Simulation summary

amorphous InGaZnO4 of low density (5.53 g/cm³), O atom (bonded to 1 Ga and 2 Zn; 3.88 Å from the defect) at an O vacancy (charge +2; the missing O was bonded to 1 In, 1 Ga and 2 Zn; nearest metals Ga at 2.4 Å, In at 2.5 Å, Zn at 2.5 Å, Zn at 2.8 Å and Ga at 3.2 Å) | LAK on r2SCAN geometries (remark: such values missed their lab check; a learned potential made the glass) | ¹⁷O QCC (C_Q): 4.63 MHz